Calculated properties

VF₂ (P4₂/mnm) by DFT (HSE06) => bandgap of the HSE06 calculation used as input to G0W0 3.57 eV
γ-MnO2 (C2/m), start: HSE06 by DFT (HSE06) => bandgap of the HSE06 calculation used as input to G0W0 2.34 eV
Fe₂O(PO₄) (I4₁md), start: HSE06 by DFT (HSE06) => bandgap of the HSE06 calculation used as input to G0W0 1.03 eV
CrO (P4₂/mmc), start: HSE06 by DFT (HSE06) => bandgap of the HSE06 calculation used as input to G0W0 2.86 eV